Calculated properties

Compound	Symmetry	Method	Result
orthorhombic gallium aluminum selenide GaAlSe₃	Cmc2₁, #36	r²SCAN+SOC	r2SCAN gap with the coupling 2.12 eV
tetragonal Cd₂GeS₄	I4̄2m, #121	HSE06 hybrid DFT	calculated least direct gap 3.27 eV; calculated band gap with spin-orbit coupling 3.11 eV
orthorhombic Sc₂TiIr₃ intermetallic	Cmmm, #65	r2SCAN meta-GGA	formation energy -1.03 eV per atom
hexagonal AsN₂SbTi₄	P6̄m2, #187	r2SCAN meta-GGA	field gradient Vzz (Sb) -20.5 ×10²¹ V/m²; field gradient's asymmetry (Sb) 0.00; quadrupole coupling size (Sb) 269 MHz; highest NQR line (Sb) 80.7 MHz; field gradient Vzz (As) -9.54 ×10²¹ V/m²; field gradient's asymmetry (As) 0.00
trigonal thallium neptunium bromide Tl₂NpBr₆	P3̄1m, #162	HSE06 hybrid DFT	calculated least direct gap 2.17 eV
tetragonal barium tin arsenide Ba₄SnAs₄	P4₂/nmc, #137	r²SCAN+rVV10	nearest neighbours (Sn–As) 2.63 Å; nearest neighbours (Ba–As) 3.31 Å
orthorhombic Y₅Sc₃ intermetallic	Cmmm, #65	r2SCAN meta-GGA	electrons per atom (filled shells, Y 4d) 2.2; band centre from the Fermi level (filled shells, Y 4d) -0.92 eV; electrons per atom (filled shells, Sc 3d) 1.7; band centre from the Fermi level (filled shells, Sc 3d) -0.81 eV
tetragonal Ca₄ISbTe₂	I4/mmm, #139	HSE06 hybrid DFT	calculated least direct gap 1.77 eV; calculated band gap with spin-orbit coupling 1.59 eV; calculated least direct gap with spin-orbit coupling 1.59 eV
monoclinic potassium calcium cerium selenide K₂CaCeSe₄	P2/m, #10	r²SCAN+SOC	valence spin splitting 0.00 meV; valence spin splitting coefficient α 0.00 eV Å; conduction spin splitting 0.00 meV; conduction spin splitting coefficient α 0.00 eV Å
rhombohedral silver zirconium sulfide AgZr₄S₈	R3̄m, #166	r2SCAN meta-GGA	permittivity at 633 nm (ε1) 11; permittivity at 633 nm (ε2) 1.5
rhombohedral lanthanum zinc zirconium oxide La₂ZnZrO₆	R3̄, #148	r2SCAN meta-GGA	mean electron effective mass 2.90 electron masses
tetragonal Sc₅CoIr₄ intermetallic	P4/mmm, #123	r2SCAN meta-GGA	mean Bader basin volume (Sc) 9.7 Å³; mean Bader basin volume (Co) 19.8 Å³; mean Bader basin volume (Ir) 23.9 Å³
rhombohedral silver tantalum chloride AgTaCl₆	R3̄, #148	r²SCAN+SOC	valence spin splitting 0.00 meV; valence spin splitting coefficient α 0.00 eV Å; conduction spin splitting 0.00 meV; conduction spin splitting coefficient α 0.00 eV Å
orthorhombic AlCu₂GaO₇Sr₂	Ima2, #46	r2SCAN meta-GGA	electron density of states mass 8.9 m_e; effective density of conduction states at 300 K 6.7e+20 per cm³; distance to the next conduction band of its spin 0.00 eV; hole mass 4.2 m_e; hole density of states mass 6.0 m_e; effective density of valence states at 300 K 3.7e+20 per cm³
orthorhombic TiTa₃Ru₄ intermetallic	Pmmm, #47	r2SCAN meta-GGA	interband ε2 (0.5 eV) 97; interband ε2 (0.75 eV) 46; interband ε2 (1 eV) 25; interband ε2 (1.25 eV) 19; interband ε2 (1.5 eV) 17; interband ε2 (2 eV) 18
tetragonal La₂Pd₃PtSn₄ intermetallic	P4̄m2, #115	r2SCAN meta-GGA	mean Bader charge (La) 1.62 e; mean Bader charge (Pd) -0.94 e; mean Bader charge (Pt) -1.22 e; mean Bader charge (Sn) 0.20 e